DFT results

Crystal & Case & Functional & Remark & Cu 2p3/2 XPS peak position on a Fermi-referenced binding-energy scale calibrated with one measured line [eV] & ΔE$_B$(Cu 2p3/2) relative to the substrate line [eV] \\
\hline
bare Cu(111) & surface Cu atom (bonded to 9 Cu, and to O of the adsorbate; level with the adsorbate-free surface's top heavy atom; one of 5 alike) beside reacted H2O2 (split into 2 × OH (on Cu)), coverage 1.14 per nm² & RPBE ΔSCF on r²SCAN+rVV10 geometries & other products may be lower & 932.41 & -0.40 \\